crystal  system  method  remark  ¹⁷O NMR quadrupolar coupling parameter C_Q [MHz]
amorphous InGaZnO4 of low density (5.53 g/cm³)  O atom (bonded to 2 Ga and 1 Zn; 3.34 Å from the defect) at an O vacancy holding two H (charge +2; as one H on metal and a hydroxyl; the missing O was bonded to 1 Ga and 2 Zn; nearest metals Ga at 2.1 Å, Zn at 2.2 Å, Zn at 2.5 Å, Zn at 3.3 Å and Ga at 3.9 Å)  LAK on r²SCAN geometries  such values missed their lab check; a learned potential made the glass  4.13